Calculated properties

* rhombohedral tribarium tungstate [R-3, #148]: DFT (r2SCAN) ion-clamped dielectric constant 3.84, lattice contribution to the static dielectric constant 13.0, refractive index (RI) 1.96, birefringence magnitude 0.040, normal-incidence reflectivity from ε∞ 0.105, electronic polarisability 21.5 Å³ per formula unit
* tetragonal TiPbO4 [I41md, #109]: DFT (r2SCAN) (remark: has imaginary modes) ion-clamped dielectric constant 6.63, refractive index (RI) 2.57, birefringence magnitude 0.247, normal-incidence reflectivity from ε∞ 0.194, electronic polarisability 11.4 Å³ per formula unit, ωLO,max 716 cm-1
* monoclinic Sr2GeS8O28 [P21/c, #14]: DFT (r2SCAN) ion-clamped dielectric constant 2.34, lattice contribution to the static dielectric constant 2.82, refractive index (RI) 1.53, birefringence magnitude 0.020, normal-incidence reflectivity from ε∞ 0.044, electronic polarisability 41.4 Å³ per formula unit
* trigonal TaZrBiO6 [P-31c, #163]: hybrid DFT (HSE06) ion-clamped dielectric constant 4.92, refractive index (RI) 2.22, birefringence magnitude 0.094, normal-incidence reflectivity from ε∞ 0.143, electronic polarisability 16.8 Å³ per formula unit
* tetragonal potassium hexafluoroniobate(V) [P42/mcm, #132]: hybrid DFT (HSE06) ion-clamped dielectric constant 2.00, refractive index (RI) 1.41, birefringence magnitude 0.007, normal-incidence reflectivity from ε∞ 0.029, electronic polarisability 7.98 Å³ per formula unit
* Zn2SiO4-III [Pnma]: DFT (r2SCAN) ion-clamped dielectric constant 3.00, lattice contribution to the static dielectric constant 3.45, refractive index (RI) 1.73, birefringence magnitude 0.016, normal-incidence reflectivity from ε∞ 0.072, electronic polarisability 8.28 Å³ per formula unit [lab value: Zn2SiO4 (willemite): refractive index = 1.691 (natural mineral); Zn2SiO4 (willemite, R-3): size of the birefringence = 0.03 (at 589 nm)]
* Li2FeSiO4 [Pmn21]: hybrid DFT (HSE06) ion-clamped dielectric constant 2.91, refractive index (RI) 1.71, birefringence magnitude 0.040, normal-incidence reflectivity from ε∞ 0.068, electronic polarisability 7.63 Å³ per formula unit
* rhombohedral LuRbS2 [R-3m, #166]: r²SCAN and r²SCAN+rVV10 ion-clamped dielectric constant 4.57, lattice contribution to the static dielectric constant 6.11, refractive index (RI) 2.14, birefringence magnitude 0.213, normal-incidence reflectivity from ε∞ 0.132, electronic polarisability 13.3 Å³ per formula unit
* tetragonal AgBa2SbO6 [I4/m, #87]: hybrid DFT (HSE06) ion-clamped dielectric constant 5.91, refractive index (RI) 2.43, birefringence magnitude 0.535, normal-incidence reflectivity from ε∞ 0.174, electronic polarisability 21.6 Å³ per formula unit
* Pb3O2Br2 [Pnma]: r²SCAN and r²SCAN+rVV10 ion-clamped dielectric constant 5.18, lattice contribution to the static dielectric constant 12.9, refractive index (RI) 2.28, birefringence magnitude 0.037, normal-incidence reflectivity from ε∞ 0.152, electronic polarisability 24.4 Å³ per formula unit
* rhombohedral InNi2SbO6 [R3, #146]: r²SCAN+U and HSE06 ion-clamped dielectric constant 4.26, lattice contribution to the static dielectric constant 6.14, refractive index (RI) 2.06, birefringence magnitude 0.023, normal-incidence reflectivity from ε∞ 0.121, electronic polarisability 13.8 Å³ per formula unit
* Ba3IrO6 [C2/m]: PBEsol+U ion-clamped dielectric constant 6.71, lattice contribution to the static dielectric constant 15.7, refractive index (RI) 2.59, birefringence magnitude 0.200, normal-incidence reflectivity from ε∞ 0.196, electronic polarisability 25.7 Å³ per formula unit
* cubic Au3Y3Sb4 [I-43d, #220]: DFT (r2SCAN) ion-clamped dielectric constant 22.6, lattice contribution to the static dielectric constant 8.18, refractive index (RI) 4.76, birefringence magnitude 0.000, normal-incidence reflectivity from ε∞ 0.426, electronic polarisability 51.0 Å³ per formula unit
* orthorhombic MoMnTeO6 [P21212, #18]: hybrid DFT (HSE06) ion-clamped dielectric constant 4.33, refractive index (RI) 2.08, birefringence magnitude 0.235, normal-incidence reflectivity from ε∞ 0.123, electronic polarisability 15.1 Å³ per formula unit
* monoclinic Cu2KH3S2O10 [C2/m, #12]: hybrid DFT (HSE06) ion-clamped dielectric constant 2.75, refractive index (RI) 1.66, birefringence magnitude 0.091, normal-incidence reflectivity from ε∞ 0.061, electronic polarisability 16.7 Å³ per formula unit
* cubic CuKCs2F6 [Fm-3m, #225]: hybrid DFT (HSE06) ion-clamped dielectric constant 2.44, refractive index (RI) 1.56, birefringence magnitude 0.000, normal-incidence reflectivity from ε∞ 0.048, electronic polarisability 13.9 Å³ per formula unit
* rhombohedral MoSr3O6 [R-3, #148]: DFT (r2SCAN) ion-clamped dielectric constant 3.85, lattice contribution to the static dielectric constant 10.9, refractive index (RI) 1.96, birefringence magnitude 0.048, normal-incidence reflectivity from ε∞ 0.106, electronic polarisability 18.5 Å³ per formula unit
* Al2(HPO3)3 [P63/m]: hybrid DFT (HSE06) ion-clamped dielectric constant 2.44, refractive index (RI) 1.56, birefringence magnitude 0.016, normal-incidence reflectivity from ε∞ 0.048, electronic polarisability 14.8 Å³ per formula unit
* rhombohedral CrCdF6 [R-3, #148]: hybrid DFT (HSE06) ion-clamped dielectric constant 2.54, refractive index (RI) 1.60, birefringence magnitude 0.023, normal-incidence reflectivity from ε∞ 0.053, electronic polarisability 8.64 Å³ per formula unit
* Al2Te3 [Cc]: r²SCAN and r²SCAN+rVV10 ion-clamped dielectric constant 7.29, lattice contribution to the static dielectric constant 2.36, refractive index (RI) 2.70, birefringence magnitude 0.052, normal-incidence reflectivity from ε∞ 0.211, electronic polarisability 25.6 Å³ per formula unit
* monoclinic Sr3B6O11F2 [P21, #4]: DFT (r2SCAN) ion-clamped dielectric constant 2.64, lattice contribution to the static dielectric constant 5.34, refractive index (RI) 1.63, birefringence magnitude 0.042, normal-incidence reflectivity from ε∞ 0.057, electronic polarisability 20.5 Å³ per formula unit
* monoclinic BaAgC2O6 [C2/c, #15]: r²SCAN and HSE06 ion-clamped dielectric constant 4.64, lattice contribution to the static dielectric constant 7.77, refractive index (RI) 2.15, birefringence magnitude 0.840, normal-incidence reflectivity from ε∞ 0.134, electronic polarisability 16.9 Å³ per formula unit
* orthorhombic sodium tetrachlorogallate [P212121, #19]: r²SCAN and r²SCAN+rVV10 ion-clamped dielectric constant 2.69, lattice contribution to the static dielectric constant 3.21, refractive index (RI) 1.64, birefringence magnitude 0.012, normal-incidence reflectivity from ε∞ 0.059, electronic polarisability 12.8 Å³ per formula unit
* monoclinic NaTmS2O8 [P21/m, #11]: DFT (r2SCAN) ion-clamped dielectric constant 2.59, lattice contribution to the static dielectric constant 4.58, refractive index (RI) 1.61, birefringence magnitude 0.061, normal-incidence reflectivity from ε∞ 0.054, electronic polarisability 12.3 Å³ per formula unit
* tetragonal CsPb2Cl5 [I4/mcm]: r²SCAN and r²SCAN+rVV10 ion-clamped dielectric constant 3.78, lattice contribution to the static dielectric constant 20.9, refractive index (RI) 1.94, birefringence magnitude 0.231, normal-incidence reflectivity from ε∞ 0.103, electronic polarisability 27.2 Å³ per formula unit
* tetragonal dibarium magnesium disilicate: DFT (r2SCAN) ion-clamped dielectric constant 2.82, lattice contribution to the static dielectric constant 5.01, refractive index (RI) 1.68, birefringence magnitude 0.030, normal-incidence reflectivity from ε∞ 0.064, electronic polarisability 16.5 Å³ per formula unit
* triclinic Nb2BaF12 [P1, #1]: DFT (r2SCAN) ion-clamped dielectric constant 2.20, lattice contribution to the static dielectric constant 4.26, refractive index (RI) 1.48, birefringence magnitude 0.025, normal-incidence reflectivity from ε∞ 0.038, electronic polarisability 16.8 Å³ per formula unit
* monoclinic Gd3La13O24 [C2, #5]: hybrid DFT (HSE06) ion-clamped dielectric constant 3.74, refractive index (RI) 1.93, birefringence magnitude 0.003, normal-incidence reflectivity from ε∞ 0.101, electronic polarisability 81.4 Å³ per formula unit
* palmierite-type tristrontium phosphate: hybrid DFT (HSE06) ion-clamped dielectric constant 2.88, refractive index (RI) 1.70, birefringence magnitude 0.011, normal-incidence reflectivity from ε∞ 0.067, electronic polarisability 15.3 Å³ per formula unit
* beta-sodium disulphide: hybrid DFT (HSE06) ion-clamped dielectric constant 3.52, refractive index (RI) 1.88, birefringence magnitude 0.314, normal-incidence reflectivity from ε∞ 0.093, electronic polarisability 9.58 Å³ per formula unit
* orthorhombic Ta2CaLi2O7 [Cmcm, #63]: hybrid DFT (HSE06) ion-clamped dielectric constant 3.94, refractive index (RI) 1.99, birefringence magnitude 0.053, normal-incidence reflectivity from ε∞ 0.109, electronic polarisability 16.3 Å³ per formula unit
* monoclinic erbium borate [C2/c, #15]: hybrid DFT (HSE06) ion-clamped dielectric constant 3.21, refractive index (RI) 1.79, birefringence magnitude 0.017, normal-incidence reflectivity from ε∞ 0.080, electronic polarisability 5.36 Å³ per formula unit [lab value: ErBO3 (phase not stated): refractive index = 1.816 (at 589 nm, middle principal value)]